compound & symmetry & case & method & result \\
\hline
tetragonal dinickel boride (Ni2B) & I4/mcm & (100) biaxial strain, ε = +2% & DFT (PBE) & near-Fermi-level density of states (DOS, window half-width ≈ 0.2 eV) 0.625 states/eV per atom; strain energy E_s 8.022 meV atom⁻¹ \\
α-tantalum hemicarbide & P-3m1 & (0001) biaxial strain, ε = -1% & LAK & near-Fermi-level density of states (DOS, window half-width ≈ 0.2 eV) 0.206 states/eV per atom; mean Fermi speed 5.421 10⁵ m/s \\
orthorhombic FeCoPtNi & Pmmm & - & DFT-LDA & near-Fermi-level density of states (DOS, window half-width ≈ 0.2 eV) 0.792 states/eV per atom; spin polarisation in the vicinity of the Fermi level -32.82 %; highest spin magnetic moment among all atomic sites 2.778 μ_B \\
hexagonal Ir3Co3Al2 & P-6m2 & - & DFT (PBEsol) & near-Fermi-level density of states (DOS, window half-width ≈ 0.2 eV) 1.421 states/eV per atom; spin polarisation in the vicinity of the Fermi level -47.57 %; highest spin magnetic moment among all atomic sites 1.049 μ_B \\
tetragonal cupric oxide (CuO) & P4_2/mmc & (001) biaxial strain, ε = +0.8% & DFT (PBE) & near-Fermi-level density of states (DOS, window half-width ≈ 0.2 eV) 0.552 states/eV per atom; mean Fermi speed 3.004 10⁵ m/s; strain energy E_s 0.349 meV atom⁻¹; mean in-plane normal stress in the tension-positive convention 1.444 GPa \\
Ni3Ag3Ga2 & Pmmm & - & DFT (PBE) & near-Fermi-level density of states (DOS, window half-width ≈ 0.2 eV) 0.441 states/eV per atom \\
TaSiC2 & P3m1 & - & DFT (PBEsol) & near-Fermi-level density of states (DOS, window half-width ≈ 0.2 eV) 0.487 states/eV per atom; mean Fermi speed 3.332 10⁵ m/s; VRH shear modulus G 100.2 GPa; VRH Young's modulus 258.9 GPa; C11 377.5 GPa; C12 125.4 GPa \\
trigonal Ge2SbGaTe5 & P3m1 & (0001) biaxial strain, ε = -1.5% & rev-vdW-DF2 & near-Fermi-level density of states (DOS, window half-width ≈ 0.2 eV) 0.333 states/eV per atom; strain energy E_s 2.919 meV atom⁻¹; mean in-plane normal stress in the tension-positive convention -1.092 GPa \\